According to rev-vdW-DF2, the elementary step *MoO2I2 + *Si(CH3)3 → *MoO2I + *SiI(CH3)3 on the Mo(110) surface has a dTS(Mo-I), breaking bond of 3.39 Å, a d(I–Si) at the transition state for the incipient bond of 2.88 Å, a rigid-slab imaginary frequency at the first-order saddle point, given as a positive number of 101 1/cm, a q_Bader(ads) at the TS of -2.08 e and a ZPE correction to the forward barrier of 0.00 eV.